Simulation summary

DFT (PBE) gives the (010) face of Zn2MgO3 [#44] (slab thickness = 19.4 Å) (remark: doubtful: it includes the strain energy of another functional's geometry) a surface energy of 0.98 J/m².
DFT (PBEsol) predicts that the (11-20) surface of WMoN [R3m] (7.2 Å film) has a surface energy of 3.20 J/m².
Stillinger-Weber (force field) predicts that the (110) face of tiemannite (mercuric selenide) (slab thickness = 20.0 Å) has a surface energy of 0.53 J/m².
SevenNet-0 (machine-learned potential) predicts that the (100) surface of monoclinic CoGe [C2/m] (5.7 Å film) has a surface energy of 1.65 J/m².
MACE-MPA-0 (machine-learned potential) predicts that the (100) surface of TaWN2 [Imm2] (4.4 Å film) has a surface energy of 2.24 J/m².
r2SCAN meta-GGA gives the (100) face of MoTiN [#119] (slab thickness = 8.5 Å) (remark: doubtful: it includes the strain energy of another functional's geometry) a surface energy of 1.96 J/m².
DFT (PBE) gives the (010) face of V3Hf [#65] (slab thickness = 9.2 Å) a surface energy of 1.67 J/m².
DFT (PBEsol) predicts that the (001) surface of C54 TiSi2 [Fddd] (6.4 Å film) has a surface energy of 2.14 J/m².
r2SCAN meta-GGA predicts that the (110) face of zinc-blende gallium(III) antimonide (slab thickness = 17.1 Å) has a surface energy of 0.56 J/m².
r2SCAN meta-GGA predicts that the (11-20) face of GaBP2 [#160] (slab thickness = 7.0 Å) (remark: doubtful: it includes the strain energy of another functional's geometry) has a surface energy of 0.67 J/m².
DFT (PBE) gives the (11-20) surface of Ga2PBi [R3m] (6.3 Å film) a surface energy of 0.35 J/m².
PW91 predicts that the (111) face of fcc platinum (slab thickness = 6.9 Å) (remark: doubtful: it includes the strain energy of another functional's geometry) has a surface energy of 1.51 J/m². In the lab, Pt (Fm-3m) shows a mean surface energy of 2.28 J/m² (solid at melting point).
DFT (PBEsol) gives the (001) face of tellurium (Te) [#221] (slab thickness = 9.6 Å) (remark: doubtful: it includes the strain energy of another functional's geometry) a surface energy of 0.30 J/m².
LAK predicts that the (100) surface of B3NP2 [Imm2] (9.0 Å film) (remark: doubtful: it includes the strain energy of another functional's geometry) has a surface energy of 1.10 J/m².
r2SCAN+SOC predicts that the (110) face of Cu2SrSb2 [#129] (slab thickness = 4.5 Å) (remark: doubtful: it includes the strain energy of another functional's geometry) has a surface energy of 0.58 J/m².
DFT (PBEsol) predicts that the (10-10) face of Hg3Cd3S3TeSe2 [#157] (slab thickness = 12.8 Å) has a surface energy of 0.23 J/m².